clean a-InGaZnO4 slab, Cl atom (bonded to Si; Cl-Si 2.19 Å) of intact adsorbed Si2Cl6, adsorbate coverage of 0.86 per nm²
functional: PBEsol ΔSCF on r2SCAN+rVV10 geometries
remark: its lab check passed, but had no case like this; one small patch, and a learned potential made the glass; at best metastable, as a reacted form is lower
core-level Cl 2p3/2 binding energy (from the vacuum level of the adsorbate-free surface, calibrated to one measured line): 204.46 eV

α-cristobalite SiO2(101) at a single-silanol coverage of 4.9 groups/nm², etch step (*O)2(*S)SiF + HF(g) + H2O(g) → (*O)2SiF2 + *SH + H2O(g) (HF breaking the Si-S back bond, with H2O as the proton's relay; S in place of one of the site's O neighbours), 1.63 nm² surface cell
functional: HSE06-D3(BJ)//r2SCAN+rVV10
remark: not checked against measurements
co-adsorption energy of both molecules before reaction (negative if bound): -1.25 eV
reaction energy (from the separated reactants to the separated products): 0.03 eV
reaction energy (from the separated reactants to the separated products, at the best site found): -0.05 eV
reaction energy (from the separated reactants to the adsorbed products, before desorption): -0.39 eV
desorption energy of the gaseous product: 0.42 eV